DFT results

Crystal  Space group  System  Theory  Remark  Result
SrAu2Ge2  P4/nmm  (110) surface, 4.4 Å film  HSE06  doubtful  average DOS within approximately ±0.2 eV of the Fermi level 0.379 states/eV per atom
Sn4Au2PdCo(010) slab  #12  10.3 Å film  BLYP  doubtful: it includes the strain energy of another functional's geometry  surface energy σ 0.4 J/m²
SnZn2La5  #140  Sn_Zn^×, 32-atom cell  r²SCAN+SOC  -  average DOS within approximately ±0.4 eV of the Fermi level 1.064 states/eV per atom
O3-CrLiO2  -  P_O, 1 in 14  LDA  not the ground state  total magnetization of the cell 20 μB; largest single-site spin moment (m_max) 2.558 μB